With r2SCAN+rVV10, we obtain for Pt₂CoAl₄ [P4/mmm, tetragonal] a DOS near E_F (about ±0.2 eV) of 0.263 states/eV per atom, a DOS spin polarization near E_F of 15.74 % and a maximum site-projected spin moment of 1.466 μB. With rev-vdW-DF2, we obtain for HNiSe₂ [Pmn2₁, orthorhombic] (with the lattice vectors of HNiS₂) a DOS near E_F (about ±0.2 eV) of 0.345 states/eV per atom. With LAK, we obtain for Ba₂FePbO₆ [Fm3̄m, cubic] (under an applied pressure of 3 GPa) (remark: not the ground state) a DOS near E_F (about ±0.2 eV) of 0.114 states/eV per atom, a DOS spin polarization near E_F of 98.08 % and a maximum site-projected spin moment of 3.514 μB. With DFT (PBEsol), we obtain for CrB-type niobium monoboride [Cmcm, orthorhombic] (+1% axial strain in the [100] direction) a DOS near E_F (about ±0.2 eV) of 0.240 states/eV per atom, an average electron speed at the Fermi level of 5.884 10⁵ m/s, a strain energy per atom of 1.458 meV atom⁻¹ and a σ (uniaxial, tension positive) of 4.165 GPa. Calculations on SnSb₃ [R3̄m, rhombohedral] (+2% axial strain in the [112̄0] direction) with TASK yield a DOS near E_F (about ±0.2 eV) of 0.251 states/eV per atom. With rev-vdW-DF2, we obtain for TiPt₂Se₃Te₃ [P31m, trigonal] (biaxial ε_∥ = +2.4%, (0001) plane) a DOS near E_F (about ±0.2 eV) of 0.232 states/eV per atom, a strain energy per atom of 7.936 meV atom⁻¹ and an average in-plane normal stress (+ tensile, − compressive) of 2.224 GPa. Calculations on TaSn2Se6 [C2/m] with r2SCAN+D3(BJ) yield a DOS near E_F (about ±0.2 eV) of 0.194 states/eV per atom. Calculations on HfZrI4Cl2 [C2] (+1% biaxial strain in the (001) plane) with optB88-vdW (remark: doubtful) yield a DOS near E_F (about ±0.2 eV) of 0.501 states/eV per atom.